HSE06 at r2SCAN's lattice gives a H–La defect pair (H_i–La_Hf) in ordered Hf0.5Zr0.5O2 (space group Pc, monoclinic) (orthorhombic (polar), alternately stacked (001) planes of Hf and Zr, defect charge -2, C1 point symmetry) a H–Zr bond length at the defect of 2.017 angstrom.